DFT results

crystal; symmetry; theory; result
orthorhombic ordered Cs0.5Na0.5TlCl2; Imma; r2SCAN+rVV10; "avg. Bader vol. (Cs) 35.9 Å³; avg. Bader vol. (Na) 10.9 Å³; avg. Bader vol. (Tl) 33.4 Å³; avg. Bader vol. (Cl) 36.2 Å³"
triclinic Cl6CrPbTl2; P-1; r2SCAN+U+rVV10; "avg. Bader vol. (Tl) 33.1 Å³; avg. Bader vol. (Pb) 23.2 Å³; avg. Bader vol. (Cr) 11.4 Å³; avg. Bader vol. (Cl) 30.0 Å³"
usovite-type Ba2CaCr2CuF14; -; r2SCAN+U; "avg. Bader vol. (Ba) 23.4 Å³; avg. Bader vol. (Ca) 11.3 Å³; avg. Bader vol. (Cu) 9.1 Å³; avg. Bader vol. (Cr) 7.4 Å³; avg. Bader vol. (F) 13.4 Å³"
monoclinic CuPdZn; P21/m; r2SCAN; "avg. Bader vol. (Pd) 16.4 Å³; avg. Bader vol. (Cu) 11.9 Å³; avg. Bader vol. (Zn) 11.6 Å³"
rhombohedral HfO12Rb2W3; R-3m; r2SCAN; "avg. Bader vol. (Rb) 30.1 Å³; avg. Bader vol. (Hf) 9.9 Å³; avg. Bader vol. (W) 8.5 Å³; avg. Bader vol. (O) 15.2 Å³"
rhombohedral Ge2RhY; R-3m; r2SCAN; "avg. Bader vol. (Y) 15.6 Å³; avg. Bader vol. (Rh) 19.9 Å³; avg. Bader vol. (Ge) 19.4 Å³"
monoclinic Ga2Ni8Si; C2/m; r2SCAN; "avg. Bader vol. (Ni) 10.9 Å³; avg. Bader vol. (Ga) 11.2 Å³; avg. Bader vol. (Si) 11.1 Å³"
1T-CCl2Gd2; -; r2SCAN+rVV10; "avg. Bader vol. (Gd) 16.4 Å³; avg. Bader vol. (C) 19.8 Å³; avg. Bader vol. (Cl) 29.7 Å³"
Sr2MnRh3Ge4; P-4m2; r2SCAN; "avg. Bader vol. (Sr) 17.6 Å³; avg. Bader vol. (Mn) 14.4 Å³; avg. Bader vol. (Rh) 21.7 Å³; avg. Bader vol. (Ge) 19.1 Å³"
Mg4Zn; I4/m; r2SCAN; "avg. Bader vol. (Mg) 15.3 Å³; avg. Bader vol. (Zn) 41.1 Å³"
hexagonal titanium (Ti); P63/mmc; r2SCAN; avg. Bader vol. (Ti) 17.3 Å³
rhombohedral Cl12CoLa7; R-3; r2SCAN+rVV10; "avg. Bader vol. (La) 23.9 Å³; avg. Bader vol. (Co) 29.8 Å³; avg. Bader vol. (Cl) 35.6 Å³"
orthorhombic BaCuLaS3; Pnma; r2SCAN+rVV10; "avg. Bader vol. (Ba) 26.1 Å³; avg. Bader vol. (La) 20.8 Å³; avg. Bader vol. (Cu) 14.0 Å³; avg. Bader vol. (S) 29.0 Å³"
tetragonal Cl4NpO; I4/m; r2SCAN+rVV10; "avg. Bader vol. (Np) 15.4 Å³; avg. Bader vol. (O) 15.1 Å³; avg. Bader vol. (Cl) 31.2 Å³"
monoclinic AuP2Se3Y6; C2/m; r2SCAN; "avg. Bader vol. (Y) 15.6 Å³; avg. Bader vol. (Au) 35.4 Å³; avg. Bader vol. (P) 31.0 Å³; avg. Bader vol. (Se) 32.3 Å³"
Ca2CuGe; P21/m; r2SCAN; "avg. Bader vol. (Ca) 15.9 Å³; avg. Bader vol. (Cu) 29.0 Å³; avg. Bader vol. (Ge) 36.7 Å³"
rhombohedral CaCdO8Tl4; R3m; r2SCAN; "avg. Bader vol. (Tl) 17.2 Å³; avg. Bader vol. (Ca) 13.9 Å³; avg. Bader vol. (Cd) 14.3 Å³; avg. Bader vol. (O) 14.8 Å³"
triclinic C18H14BrN3O2S; P-1; r2SCAN+rVV10; "avg. Bader vol. (C) 10.1 Å³; avg. Bader vol. (H) 6.4 Å³; avg. Bader vol. (O) 14.8 Å³; avg. Bader vol. (N) 13.9 Å³; avg. Bader vol. (S) 23.4 Å³; avg. Bader vol. (Br) 40.3 Å³"
tetragonal CoIrMn4Si2; P-4m2; r2SCAN; "avg. Bader vol. (Mn) 10.3 Å³; avg. Bader vol. (Co) 11.6 Å³; avg. Bader vol. (Ir) 18.9 Å³; avg. Bader vol. (Si) 12.2 Å³"
tetragonal As3La2MgPd4; P-4m2; r2SCAN; "avg. Bader vol. (La) 21.8 Å³; avg. Bader vol. (Mg) 6.4 Å³; avg. Bader vol. (Pd) 21.2 Å³; avg. Bader vol. (As) 21.1 Å³"
Cs2NaAsCl6; Fm-3m; r2SCAN+rVV10; "avg. Bader vol. (Cs) 36.8 Å³; avg. Bader vol. (Na) 8.7 Å³; avg. Bader vol. (As) 13.6 Å³; avg. Bader vol. (Cl) 31.2 Å³"
orthorhombic BiCSc3; Cmcm; r2SCAN; "avg. Bader vol. (Sc) 12.8 Å³; avg. Bader vol. (C) 19.4 Å³; avg. Bader vol. (Bi) 39.6 Å³"
Na3IBr6; P21/c; r2SCAN+rVV10; "avg. Bader vol. (Na) 10.5 Å³; avg. Bader vol. (I) 30.3 Å³; avg. Bader vol. (Br) 40.2 Å³"
Co2Ir; Immm; r2SCAN; "avg. Bader vol. (Co) 10.2 Å³; avg. Bader vol. (Ir) 16.7 Å³"